Calculated properties

Zn2GaGeI3 [Pmm2] by DFT-r2SCAN → theoretical density 4.82 g/cc, energy above the lowest-energy combination of other phases 76 meV/atom, E_coh 2.30 eV per atom
ReAl2Si [P42/mnm] by DFT-r2SCAN → theoretical density 6.30 g/cc, energy above the lowest-energy combination of other phases 168 meV/atom, E_coh 5.08 eV per atom